First-principles data

When ordered Cd<sub>0.25</sub>Hg<sub>0.75</sub>Se<sub>0.75</sub>Te<sub>0.25</sub> (space group R3m, no. 160) is calculated with PET-MAD-S 1.6 (machine-learned potential), the elastic constant C44 is 10.95 GPa, the Poisson's ratio (Hill average) is 0.376, the longitudinal speed of sound in a polycrystal is 2.876 km/s, the transverse speed of sound in a polycrystal is 1.281 km/s and the elastic Debye temperature is 137.0 K. When Rb<sub>2</sub>K<sub>3</sub>AuO<sub>2</sub>Te (space group Pmm2, no. 25) is calculated with SevenNet-0 (machine-learned potential), the volume is 32 Å³ per atom. We ran GGA-PBEsol on LuAl2Si2 (space group P-3m1) (-0.8% biaxial strain in the (0001) plane) and found that its density of states within about 0.2 eV of the Fermi level is 0.302 states/eV per atom, its energy relative to the unstrained cell is 1.144 meV/atom and its mean in-plane stress, positive in tension is -1.285 GPa. We ran MACE-MPA-0 (machine-learned potential) on NiAgBi<sub>4</sub> (space group P4/mmm, no. 123) and found that its elastic constant C44 is 5.65 GPa, its Poisson's ratio (Hill average) is 0.411, its longitudinal speed of sound in a polycrystal is 2.611 km/s, its transverse speed of sound in a polycrystal is 1.013 km/s and its elastic Debye temperature is 113.6 K. When BaSrPtZn (space group R3m, no. 160) is calculated with DFT-LDA, the formation energy is -0.5 eV per atom. We ran r2SCAN+D3(BJ) on calcium indate (CaIn<sub>2</sub>O<sub>4</sub>) (space group P2<sub>1</sub>/m, no. 11) and found that its static dielectric constant is 13. We ran r²SCAN on WCo (space group P4/mmm, no. 123) and found that its resistivity times mean free path, ρλ (in the basal plane) is 7.173 10⁻¹⁶ Ω m² and its resistivity times mean free path, ρλ (along c) is 9.441 10⁻¹⁶ Ω m². We ran r²SCAN on L10 AuCu (+2% [100] uniaxial strain) and found that its density of states within about 0.2 eV of the Fermi level is 0.275 states/eV per atom, its mean Fermi velocity is 10.26 10⁵ m/s and its uniaxial stress, positive in tension is -0.150 GPa. When indium nitride (InN) ((10-10) in-plane biaxial strain of -4.5%) is calculated with PBE0, the computed band gap is 1.3 eV. When unstrained InN (wurtzite, P63mc) is measured, the band gap is 0.7 eV (298 K, approximate). We ran WC on YNiP2 (space group I-4m2) and found that its volume is 16 Å³ per atom. When TaMo<sub>5</sub> (space group P2/m, no. 10) (-2% [100] uniaxial strain) is calculated with r²SCAN, the lowest optical phonon at the zone centre (negative if imaginary) is 156.2 cm⁻¹. When NiAuIn (space group Imma, no. 74) (+3% [010] uniaxial strain) is calculated with r²SCAN, the lowest optical phonon at the zone centre (negative if imaginary) is 20.02 cm⁻¹. When PtCd<sub>5</sub> (space group Cmmm, no. 65) is calculated with GGA-PBEsol, the bulk modulus is 93 GPa. We ran DD-r2SCANH+SOC on Zr4Se7S (space group Cm) and found that its computed band gap is 0.9 eV. We ran vdW-DF3-opt1 on TlSe-type InGaTe2 (space group I4/mcm) (remark: without LO-TO splitting) and found that its highest zone-center phonon frequency is 213 cm⁻¹. We ran DFT-LDA on tetraarsenic triselenide (As<sub>4</sub>Se<sub>3</sub>) (space group Pnma, no. 62) and found that its formation energy is 0.0 eV per atom.